| crystal | space group | case | theory | least direct gap by G0W0 from PBE [eV] | excess of the least direct gap over the band gap by G0W0 from PBE [eV] |
|---|---|---|---|---|---|
| HfRb2Se3 | #15 | start: PBE | G₀W₀@PBE | 2.95 | 0.00 |